crystal & space group & case & expt. & method & remark & result \\
\hline
wurtzite ZnO & P6₃mc & N_O, on 1 of 18 sublattice sites & - & PBE & - & net spin moment of the cell 0.987 μB; largest spin moment on one atom 0.339 μB \\
ScGaN2 & P3m1 & (11-20) surface, 6.7 Å film & - & PBEsol & - & ionization potential 4.50 eV \\
tetragonal Zr₄AuP & P4/mcc & - & - & PBEsol & - & bulk modulus 140 GPa \\
WMo3SeTe7 & P3m1 & - & - & TASK & - & calculated widest gap near the Fermi level 0.712 eV; calculated gap between filled and empty levels 0.712 eV \\
orthorhombic Au₂AgSn & Cmcm & (110) surface, film thickness 10.2 Å & - & r²SCAN & doubtful: it includes the strain energy of another functional's geometry & surface energy 0.69 J/m2 \\
rock salt ScN & Fm-3m & (110) surface, film thickness 8.0 Å & - & LDA & doubtful: it includes the strain energy of another functional's geometry & surface energy 3.22 J/m2 \\
trigonal In₃Al₃SbP₂As₃ & P31m & - & - & PET-OMat-S+D3(BJ) (machine-learned potential) & - & formation energy -0.25 eV/atom \\
tetragonal Al₅P₃Sb₂ & I-4m2 & Zn_Al (site 2 of 3), dopant: Zn, 4% & - & PBE+D3 & doubtful & net spin moment of the cell 0.387 μB; largest spin moment on one atom 0.032 μB \\
orthorhombic CaAg & Cmcm & - & - & PBE & - & density of states within about 0.4 eV of the Fermi level 0.557 states/eV per atom \\
ZrS₃ & - & atomically thin sheet & - & vdW-DF2 & - & electron affinity 5.05 eV \\
orthorhombic ZrV₂Si₆ & C222 & - & - & MS2 & doubtful: it includes the strain energy of another functional's geometry & formation energy -0.32 eV/atom \\
rhombohedral InAlAsSb & R3m & P_As, on 1 of 7 sublattice sites & - & PBE & - & density of states within about 0.4 eV of the Fermi level 0.064 states/eV per atom \\
trigonal Hg₆S₃Se₂Te & P3m1 & neutral v_Hg (site 5 of 6), 36-site supercell, all Δμ = 0 relative to the elemental phases & - & PET-OMAD-S+D3(BJ) (machine-learned potential) & - & formation energy 2.23 eV \\
rhombohedral WSSe & R3m & atomically thin sheet, 1 monolayer & - & HSE06 & doubtful & ionization potential 6.18 eV \\
PdNiSi & P31m & Zn substituting for Si (next to 6 Ni and 3 Pd), 1 in 9 & - & PBEsol & - & density of states within about 0.4 eV of the Fermi level 0.373 states/eV per atom \\
VMoN2 & P-3m1 & - & - & PBE & - & density of states within about 0.4 eV of the Fermi level 0.475 states/eV per atom \\
rhombohedral Mg₄ZnO₅ & R-3m & neutral v_Zn, 40-site supercell, all Δμ = 0 relative to the elemental phases & - & LDA & doubtful: it includes the strain energy of another functional's geometry & formation energy 6.41 eV \\
CsCl-type RbBr & - & (110) surface, film thickness 8.6 Å & - & PET-OMat-S+D3(BJ) (machine-learned potential) & - & surface energy 0.26 J/m2 \\
orthorhombic CoNiGeSi & Pmm2 & (110) surface, film thickness 6.7 Å & - & LDA & - & work function 4.96 eV \\
Mg3Zn2Cd3S8 & Pm & - & - & PBE & doubtful: it includes the strain energy of another functional's geometry & energy of mixing from Mg3Zn5S8 and Mg3Cd5S8 in the Pm structure 5.908 meV/atom \\
CdHg3Te4 & P-43m & neutral Cd vacancy, 32-atom cell, from the pure elements & - & PBEsol+D3(BJ) & doubtful: it includes the strain energy of another functional's geometry & formation energy 2.20 eV \\
trigonal InAlN₂ & P3m1 & - & Al0.5In0.5N (alloy, wurtzite, P63mc): optical gap = 2.56 eV (film, sputtered on sapphire, degenerate n-type 10^20-10^21 cm-3, Burstein-Moss shifted) & HSE06@PBE & - & calculated widest gap near the Fermi level 1.638 eV; calculated gap between filled and empty levels 1.638 eV \\
monoclinic Ga₂S₃ & - & (010) surface, film thickness 13.1 Å & - & PBEsol & - & ionization potential 6.01 eV \\
LuNbO4 & P2/c & - & - & r²SCAN & - & mean distance from Nb to its 6 nearest neighbours 2.035 Å \\
orthorhombic Ga₂Al₃P₂As₃ & Imm2 & - & - & PBEsol & - & hole mass (harmonic mean over directions) 0.328 m_e \\
MgCdCaO3 & C2/m & - & - & PBEsol+D3(BJ) & - & electron effective mass 0.32 m_e \\
rhombohedral SrTaO₃ & R-3m & - & - & PBE & - & calculated band gap 0.00 eV \\
tetragonal InLiO & P4/mmm & (110) surface, film thickness 10.4 Å & - & LDA & - & mean distance to the nearest neighbour 2.066 Å; distance between the film's outermost nuclei 8.796 Å; shortest distance between two atoms 1.931 Å \\
Li5Al4 & C2/m & Zn substituting for Al (next to 3 Al and 11 Li), 1 in 32 & - & LDA & - & density of states within about 0.4 eV of the Fermi level 0.164 states/eV per atom \\
rhombohedral Li₂HCl & R-3m & (10-10) surface, film thickness 5.8 Å & - & HSE06@PBE & - & ionization potential 6.32 eV \\
B20 NiSi & - & (001) surface, film thickness 8.9 Å & NiSi (Pnma): work function = 4.82 eV & PBEsol & - & work function 4.80 eV \\
monoclinic HfTi₄N₅ & C2/m & S_N (next to 1 Hf and 5 Ti), on 1 of 15 sublattice sites & - & PBE & - & density of states within about 0.4 eV of the Fermi level 0.410 states/eV per atom \\